Computed values

1. Al<sub>7</sub>InN<sub>8</sub> (Cm, no. 8), interstitial P atom, alloy with ordered site occupancies: DD-RSH-CAM distance between P and its nearest neighbor N in the +3 charge state 1.63 Å, distance between P and its nearest neighbor N in the +1 charge state 1.58 Å, distance between P and its nearest neighbor N in the 0 charge state 1.63 Å, distance between P and its nearest neighbor N in the -1 charge state 1.71 Å
2. alpha-trisilicon tetranitride, P-on-Si substitution, Wyckoff position 6c, coordinated by 4 N at an average distance of 1.73 Å: DD-RSH-CAM (remark: this charge state isn't settled) distance between P and its nearest neighbor N in the -4 charge state 1.81 Å, distance of the P atom from the lattice site, charge -4 0.92 Å, distance between P and its nearest neighbor N in the -5 charge state 1.90 Å, distance of the P atom from the lattice site, charge -5 0.94 Å
3. Al<sub>7</sub>GaN<sub>8</sub> (Cm, no. 8), interstitial P atom, alloy with ordered site occupancies: DD-RSH-CAM (remark: this charge state isn't settled) distance between P and its nearest neighbor N in the +5 charge state 1.64 Å, distance between P and its nearest neighbor N in the +3 charge state 1.71 Å, distance between P and its nearest neighbor N in the 0 charge state 1.62 Å, distance between P and its nearest neighbor N in the -1 charge state 1.69 Å